{"formula": "O_ads on free-standing monolayer puckered SnS", "xc": "DFT-HSE06", "remark": "such sites, shapes and spins missed their lab check", "vertical height of O above the outermost atomic layer of the monolayer, charge state -2 [Å]": 1.12, "Bader (QTAIM) charge of the O atom, q = -2 [e]": -1.30}